Computed values

fluorite-type CoSi₂ (Fm-3m), neutral Si vacancy (V(Si)), 24-atom host supercell, Si-rich regime; SevenNet-l3i5 (machine-learned potential); ΔE_f 2.26 eV
In₂Sc₃N₅ (C2/m), neutral N vacancy (V(N)) (next to 4 In and 2 Sc), relative to the pure elements, supercell of 30 atoms; PBEsol (remark: doubtful: it includes the strain energy of another functional's geometry); ΔE_f 2.36 eV
Sn₂Si₃C₄Ge (Cm), neutral Ge-on-Sn antisite defect (Ge(Sn)) (next to 3 C and 1 Ge), relative to the pure elements, supercell of 30 atoms; PBE; ΔE_f -0.53 eV
ZrHf₃C₄ (R-3m), neutral C vacancy (V(C)) (next to 3 Hf and 3 Zr), relative to the pure elements, supercell of 32 atoms; PET-MAD-S 1.6 (machine-learned potential); ΔE_f 1.36 eV
CdTe (P3m1), neutral Cd vacancy (V(Cd)), 36-atom host supercell, Cd-rich regime; PBEsol; ΔE_f 2.46 eV
Ti₃GaBe₂ (P-3m1), neutral Be-on-Ti antisite defect (Be(Ti)) (next to 6 Be, 2 Ga and 6 Ti), relative to the pure elements, supercell of 36 atoms; PBEsol; ΔE_f 0.43 eV
AlGa₅P₃As₃ (Pm), neutral P vacancy (V(P)) (site 1 of 3), relative to the pure elements, supercell of 24 atoms; r2SCAN (remark: doubtful: it includes the strain energy of another functional's geometry); ΔE_f 4.02 eV
Ni₃Pt₃CoMn (P-4m2), neutral Pt-on-Ni antisite defect (Pt(Ni)) (next to 2 Co, 2 Mn, 2 Ni and 6 Pt), relative to the pure elements, supercell of 32 atoms; LDA; ΔE_f 0.09 eV
As2Se3, neutral As vacancy (6-fold site) in a sheet, 30-atom cell, Se-rich; r2SCAN (remark: doubtful: it includes the strain energy of another functional's geometry); ΔE_f 1.95 eV
Al₃GaP₂As₂ (Pm), neutral As-on-P antisite defect (As(P)) (next to 3 Al and 1 Ga), relative to the pure elements, supercell of 32 atoms; MACE-MPA-0 (machine-learned potential); ΔE_f 0.29 eV
GeSiCSn (P3m1), neutral Ge-on-Si antisite defect (Ge(Si)), relative to the pure elements, supercell of 36 atoms; PBE; ΔE_f 0.42 eV
GeSiO₄ (P2₁/c), neutral Si-on-Ge antisite defect (Si(Ge)), relative to the pure elements, supercell of 36 atoms; PBE+rVV10L (remark: doubtful: it includes the strain energy of another functional's geometry); ΔE_f -2.99 eV